θ-TaN(0001), with a full layer of NH in the places of the next N, surface N atom (bonded to H and 3 Ta, and to Ta of the adsorbate; 0.1 Å above the adsorbate-free surface's top heavy atom; one of 2 alike) beside the adsorbed product of the step N-TaCl4* + H → N-TaCl3* + HCl (earlier: TaCl5 binds at N-H and loses Cl as HCl), coverage 1.12 per nm² | r2SCAN+rVV10 (remark: an idealized termination; the program warned about the relaxation's electronic state; the product may have lower forms) | bond length N-H 1.03 Å | shortest bond length N-Ta 2.15 Å | longest bond length N-Ta 2.21 Å | bond length N-Ta (to the adsorbate) 2.13 Å
polar orthorhombic (Pca21) HfO2 with Ca on 6.25% of the cation sites and compensating vacancies on 3.12% of the O sites, (001) film at -2% biaxial strain, one quasi-random Hf30Ca2O62 cell, uniform polarization reversal with the polar and spacer layers swapping roles | PBEsol (remark: the same calculation in r2SCAN+rVV10 missed its lab check; real films switch at far lower fields) | intrinsic coercive field from the path's steepest slope (forward) 11.5 MV/cm | intrinsic coercive field from the path's steepest slope (backward) 5.2 MV/cm
near-interface Ge DB (three Ge back bonds) with extra Cl in Al2O3/Ge(001), 0.3 Å into the Ge from interface 1, the upper (001) face of Ge against Al2O3 | HISS (remark: one site in one model; includes a wider rearrangement of the stack; the site was built around H, so may be tight; a lower structure may be missing; the passivant also bonds to other atoms; not checked against measurements) | binding energy (positive if bound) relative to a free Cl atom (Fermi level at the VBM of Ge) 0.60 eV | binding energy (positive if bound) relative to a free Cl atom (Fermi level at mid-gap of Ge) 1.07 eV | binding energy (positive if bound) relative to a free Cl atom (Fermi level at the CBM of Ge) 1.53 eV
initially bare TiN(100), after adding 8.4 Cl per nm², one impact of a neutral 50 eV Ar atom, incident along the normal, aimed at a point 0.1 Å from the highest atom, which is Cl, on a line that passes 0.10 Å from Cl 2.2 Å above the top and 0.10 Å from Ti at the top, slab at 0 K | r2SCAN molecular dynamics (remark: an atom too slow to escape was removed all the same; one trajectory, not a mean) | kinetic energy of the atoms that stay (at the run's end, after 593 fs) 8.53 eV | gain in potential energy (at the run's end, after 593 fs) 12.44 eV | energy carried off by the damping that stands for the surrounding solid (at the run's end, after 593 fs) 27.32 eV
wurtzite ZnO(10-10), hydroxylated with 3.0 nm⁻² terminal OH, 3.0 nm⁻² bridging OH and 3.0 nm⁻² H2O, reaction O-H* + WF6 → O-WF5* + HF (first ligand exchange), 1.34 nm² cell | transition-state theory on RPBE//r2SCAN+rVV10 (remark: r2SCAN+rVV10 missed its lab check on barriers; other bonds change too) | log10 of the rate of crossing the barrier in s⁻¹ (from the gas at 1 Torr, per free site, 300 °C) -3.5 | log10 of the rate of crossing the barrier in s⁻¹ (from the gas at 1 Torr, per free site, 400 °C) -2.8 | log10 of the rate constant of crossing the barrier in s⁻¹ (from the adsorbed state, 100 °C) 3.9 | log10 of the rate constant of crossing the barrier in s⁻¹ (from the adsorbed state, 200 °C) 5.9 | log10 of the rate constant of crossing the barrier in s⁻¹ (from the adsorbed state, 300 °C) 7.1 | log10 of the rate constant of crossing the barrier in s⁻¹ (from the adsorbed state, 400 °C) 8.0
α-cristobalite SiO2(101) with 4.9 single silanols per nm², band of the bend of CH bonded to two C and Ir (the 4th highest in wavenumber of 5 such; 2 modes per cell) at the reacting site after the step O-H* + Ir(MeCp)(chd) → O-Ir(chd)* + MeCpH (chd = 1,3-cyclohexadiene), 1.6 nm² cell | PBEsol (remark: not checked against measurements; the product may have lower forms) | infrared intensity (per cell, field normal to the surface) 4.7 km/mol
HfB2 (space group P6/mmm), Ir migration by the vacancy mechanism, on Hf's site, paired with a vacancy of Hf | r²SCAN | Bader charge of Ir (in the lowest state) -0.13 e | magnetic moment of Ir (in the lowest state) 0 μB | relaxation volume (in the lowest state) -5.9 Å³ | shortest Ir-B distance (in the lowest state) 2.31 Å | shortest Ir-Hf distance (in the lowest state) 2.96 Å
rock salt AlN with In on 12.5% of the cation sites and Y on 12.5% of the cation sites, stress-free, one quasi-random Al36In6Y6N48 cell | HSE06 on r2SCAN+rVV10 geometries (remark: the same calculation in r2SCAN+rVV10 missed its lab check) | energy relative to the wurtzite phase 412.3 meV per formula unit